Computed values

diffusion of the pair of substitutional C and a vacancy on Si sites along the (101) twin boundary in MnP-type NiSi
functional: RPBE
remark: not checked against measurements
segregation energy from the same defect in bulk NiSi (negative if bound): -0.22 eV